Within PBE, ZnMgNI [R3m] (at 12 gigapascals) is found to have a volume change of -12.85 %.
SnCu₂Ag [R3m] (at 4 gigapascals) was studied in r²SCAN, where its volume change equals -3.314 %.